DFT results

a-Ga-Zn-O (cation ratio Ga:Zn = 1:1), O atom (bonded to 1 Ga and 2 Zn at 1.86 to 1.96 Å), quenched structure 8, no defects by r²SCAN with semicore states (remark: such values missed their lab check; a learned potential made the glass) -> ¹⁷O quadrupolar coupling constant C_Q 5.16 MHz
monoclinic Ga$_{2}$O$_{3}$, complex of a Ca atom occupying a Ga lattice site and an Al atom occupying a Ga lattice site (CaGa–AlGa), charge 0, spin 1/2, on the Ga site with 6 O at a mean 2.00 Å and the Ga site with 6 O at a mean 2.00 Å, about C1 symmetry, nucleus: Ca with 6 O at 2.14 to 2.32 Å, part of the defect, 2.32 Å from the atom with the most spin by HSE -> quadrupole coupling constant e²qQ/h of ⁴³Ca -4.33 MHz, EFG asymmetry parameter η 0.36, atomic spin population (Voronoi partitioning) -0.002 electrons, net s-electron spin within the atom's projector augmented-wave sphere -0.001 electrons, d-orbital spin population in the atom's PAW sphere -0.002 electrons